According to rev-vdW-DF2, the reaction Ru(dmbd)(CO)3* → Ru(dmbd)(CO)2* + CO* on Ru(0001) precovered with 0.6 dmbd per nm² (1.59 nm² cell, dmbd: 2,3-dimethylbutadiene) (remark: this method missed its lab check on clean surfaces' barriers; a ligand is bound by another atom than usual) has an activation energy from the adsorbed reactant of 0.18 eV.
At the rev-vdW-DF2 level, the cleavage of surface-bound acetylacetonate into adsorbed CH3C(O)CHC(CH2)O and one hydrogen adatom on the (321) face of Mo (acac: acetylacetonate) (remark: this method missed its lab check) shows an activation energy from the adsorbed reactant of 0.38 eV.